DFT results

1. V$_2$CrAs$_4$ (space group C2/m, No. 12): r²SCAN magnetic moment 0.58 μB/atom